DFT results

near-interfacial V_O in an amorphous HfO2/InGa3Zn2O8 bilayer, both layers amorphous (z = 2.5 Å into a-InGa3Zn2O8 (z = 0 at interface 1), bonding neighbors: 2 Ga, 1 In, EF = 0 at the a-InGa3Zn2O8 VBM, O2 molecules as chemical potential reference) was studied in HSE06 (remark: one site in one model; includes a wider rearrangement of the stack; a lower structure may be missing; not checked against measurements), where its formation energy (charge +2) equals -2.46 eV. Within r2SCAN, an O atom (bonded to 1 In and 2 Ga; 3.52 Å from the defect) at interstitial H (charge +1; as a hydroxyl; nearest metals In at 2.4 Å, Ga at 2.5 Å, In at 2.6 Å, Ga at 3.0 Å and Ga at 3.4 Å) in amorphous ternary oxide containing indium and gallium in a mole ratio of 1 to 5 (remark: such values missed their lab check; a learned potential made the glass) is found to have a quadrupole coupling C_Q of ¹⁷O of 5.78 MHz and a field-gradient asymmetry η of 0.11. Within PBEsol, Ag_3 cluster on the clean ZrN(100) surface (lowest-lying isomer found, unreacted with the support) (remark: the same calculation in r2SCAN+rVV10 missed its lab check; the program warned about an electronic state) is found to have an energy to detach one atom as an isolated adatom of 0.44 eV. Within PBEsol ΔSCF on r²SCAN+rVV10 geometries, a surface O atom (bonded to 2 Hf, and to Ru of the adsorbate; 0.7 Å below the adsorbate-free surface's top heavy atom) beside the adsorbed product of the step O-H* + Ru(EtCp)2 → O-Ru(EtCp)* + EtCpH on hydroxylated monoclinic HfO2(-111) surface (2.3 terminal OH/nm², 2.3 bridging OH/nm²) (coverage 0.76 × 10¹⁴ cm⁻²) (remark: its lab check passed, but had no case like this; the product may have lower forms) is found to have a core-level O 1s binding energy (from the vacuum level of the adsorbate-free surface, calibrated to one measured line) of 535.00 eV and a core-level O 1s binding-energy shift (relative to the substrate's own line) of -0.35 eV. Within transition-state theory on HSE06-D3(BJ)//r²SCAN+rVV10, the reaction HfCl4 → HfCl3* + Cl* on amorphous MoO3 with 4.1 OH per nm² (a model of molybdenum's native oxide) (1.46 nm² cell, gas at 10 Pa) (remark: r2SCAN+rVV10 missed its lab check on sticking probabilities; an upper limit; from a constrained structure, not a true saddle; one patch of a glass that a learned potential made; with estimated vibrations) is found to have a log10 of the rate constant of the reaction from the adsorbed state in s⁻¹ (250 °C) of 7.7. Within RPBE//rev-vdW-DF2, the reaction Ir(CH2CHCHCH2)Cp(g) + 81/8 O2(g) → Ir(s) + 9 CO2(g) + 13/4 H2(g) + 9/4 H2O(g) (remark: this method missed its lab check, putting depositions too far uphill) is found to have an electronic reaction energy of -41.85 eV, a reaction free energy with each gas at 1 bar (200 °C) of -43.85 eV, a reaction free energy with each gas at 1 bar (300 °C) of -44.21 eV and a reaction free energy with each gas at 1 bar (400 °C) of -44.59 eV. substitutional Cl on Si sites at the (103)[010] symmetric tilt grain boundary of C11b-WSi2 (one segregated atom for every 1.00 nm² of boundary) was studied in RPBE (remark: not checked against measurements), where its Rice-Wang change in the work of separation per solute atom (negative if embrittling) (solute at its most stable site on either fracture surface) equals -4.30 eV. gaseous GaFI⁻ (singlet, anion of: fluoroiodogallium) was studied in ωB97X-D3(BJ), where its Hirshfeld charge on the Ga atom equals -0.04 e, its Hirshfeld charge on the F atom equals -0.43 e and its Hirshfeld charge on the I atom equals -0.53 e. Within ωB97M(2)//PBE0-D3(BJ), the gas-phase reaction BiH2(OtBu) → BiH + tBuOH (remark: not checked against measurements; spin-orbit coupling is treated only roughly) is found to have a reaction enthalpy at 298 K of -1.0 kJ/mol. Within DD-PBE0 on HSE06 geometries, a Ge dopant on an In site adjacent to a N dopant on an O site in cubic diindium trioxide (charge +1, spin 1/2, on the In site with 6 O at a mean 2.18 Å, about C1 symmetry, nucleus: In with 5 O at 2.14 to 2.22 Å and 1 N at 2.21 Å, 2.21 Å from the atom with the most spin) (remark: this charge is never the stable one) is found to have a quadrupole coupling eQVzz/h of ¹¹⁵In of 132 MHz and a net spin on the atom (in its Voronoi cell) of -0.005 electrons. Within LAK, CaMgPd (Pnma) (r2SCAN structure, axes b < a < c) is found to have a mean Fermi velocity of 7.04 ×10⁵ m/s. Within DD-PBE0 on HSE06 geometries, interstitial H in beta-Si3N4 (P63/m) (charge 0, spin 1/2, about C3h symmetry, nucleus: Si with 4 N at 1.73 to 1.74 Å, 3.06 Å from the atom with the most spin, mean of 6 alike) (remark: this charge is never the stable one; the isotropic part lacks core polarization) is found to have an isotropic ²⁹Si hyperfine coupling a of -0.24 MHz and an axial ²⁹Si hyperfine coupling b (A∥ = a + 2b) of -0.61 MHz. Within LDA, the P21/c polymorph of ZrO2 with an overall cation-site La occupancy of 6.25%, a compensating O-site vacancy fraction of 1.56% and the dopants ordered to fill contiguous cation planes one at a time, perpendicular to the polar polymorph's c axis (Zr30La2O63 supercell, zero stress) (remark: not checked against measurements) is found to have an energy relative to the polar Pca21 phase of -11.1 meV per formula unit. the gas-phase ion-pair formation e⁻ + Mo(NtBu)(NH2) → Mo(NtBu)⁺ + NH2⁻ + e⁻ was studied in B2GP-PLYP-D3(BJ)//ωB97X-D3(BJ) (remark: not checked against measurements; spin-contaminated), where its thermochemical threshold energy at 0 K equals 9.42 eV. Within PBE0-D3(BJ)/SMD//B3LYP-D4 with no outer waters, the aqueous conversion of [Al(C7H4O3)(H2O)4]⁺ (octahedral, singlet, ligand bound by 1 carboxyl O and 1 phenolic O) to [Al(C7H5O3)(OH)(H2O)3]⁺ (octahedral, singlet, ligand bound by 1 carboxyl O and 1 phenolic O, protonated at carboxyl O) (balanced by liquid water; ligand, in any protonation state: salicylate) (remark: not checked against measurements) is found to have a standard Gibbs energy change at 25 °C of 18.0 kJ/mol. A vanadium dopant on a C site in 4H-carborundum (neutral defect with 3 unpaired electrons at the C k site of the 4H polytype, off-site V after relaxation (similar to a vacancy–interstitial pair)) was studied in r2SCAN, where its displacement of V from the lattice site equals 1.26 Å. Interstitial H adjacent to interstitial O in zinc-blende Si0.5Ge0.5 (ordered alloy, lowest-energy configuration for each charge state) was studied in r2SCAN (remark: not checked against measurements), where its transition level above valence band (+1/-1) equals 0.38 eV, its pressure coefficient of the transition level's height above the valence band (+1/-1) equals -16 meV/GPa and its pressure coefficient of the transition level's depth below the conduction band (+1/-1) equals -1 meV/GPa. A Ga atom (bonded to 4 O; 2.92 Å from the defect) at an O vacancy holding one H (charge +1; as H on metal; the missing O was bonded to 2 Ga and 1 Zn; nearest metals Ga at 1.9 Å, Zn at 2.4 Å, Ga at 2.9 Å, Ga at 3.0 Å and In at 3.5 Å) in amorphous InGaZnO4 (a-InGaZnO4) was studied in r2SCAN (remark: such values missed their lab check; a learned potential made the glass), where its quadrupole coupling C_Q of ⁷¹Ga equals 13.1 MHz and its field-gradient asymmetry η equals 0.83. wurtzite Al0.67Sc0.33N with Ga on 16.7% of the cation sites ((0001) film at -3% biaxial strain, one quasi-random Al24Sc16Ga8N48 cell) was studied in PBEsol (remark: not checked against measurements), where its longitudinal sound speed along c at open circuit equals 8.68 km/s. Within PBE0-D3(BJ)//ωB97X-D3(BJ), the formation of CCl2⁻ and neutral CCl2 by electron attachment to gas-phase C2Cl4 (parent molecule: tetrachloroethylene) (remark: not checked against measurements) is found to have a thermochemical threshold energy at 0 K of 3.42 eV. Within transition-state theory on optB88-vdW//r²SCAN+rVV10, the reaction Ru(tmm)(CO)3 → C7H5O3Ru* + H* (by C-H scission; Ru(tmm)(CO)3 = tricarbonyl(trimethylenemethane)ruthenium) at a full inhibitor layer of aniline (bound by aniline → C6H6N* + ½ H2; 2.0 per nm²), less one molecule per cell, on clean tungsten (110) surface (1.48 nm² supercell, gas pressure 10 Pa) (remark: not checked against measurements; with estimated vibrations) is found to have a Arrhenius activation energy of the reaction from the adsorbed state (250 °C) of 0.39 eV, a log10 of the rate constant of the reaction from the adsorbed state in s⁻¹ (250 °C) of 9.3, a log10 of the reverse rate constant in s⁻¹ (250 °C) of 4.0 and a log10 of the reaction probability per collision (250 °C) of 0.0. the fragmentation of gaseous Fe(OH)2 into Fe(OH) and OH⁻ upon electron capture was studied in CCSD(T)//ωB97X-D3(BJ) (remark: not checked against measurements; a ground state's spin is unsure), where its thermochemical threshold energy at 0 K equals 2.86 eV. A Ga atom (bonded to 4 O; 3.47 Å from the defect) at interstitial H (charge +1; as a hydroxyl; nearest metals In at 2.7 Å, In at 2.7 Å, In at 2.9 Å, Ga at 2.9 Å and In at 3.0 Å) in amorphous ternary oxide containing indium and gallium in a mole ratio of 1 to 1 was studied in r2SCAN (remark: not checked against measurements; a learned potential made the glass; without the cell's charged background, about 0.2 eV higher per unit of positive charge; with the core hole its sign may differ), where its initial-state Ga 1s binding-energy shift (relative to its element's mean in the defect-free film) equals -0.01 eV and its initial-state Ga 1s binding-energy shift (relative to the same atom without the defect) equals 0.00 eV. Within r2SCAN, Pd at the Σ5 (210)/[001] symmetric tilt GB in body-centred cubic Mo (segregation site: most open Mo, boundary area per solute atom = 0.89 nm²) (remark: this method missed its lab check) is found to have a segregation energy from a substitutional site in bulk Mo (negative if bound) of -1.07 eV.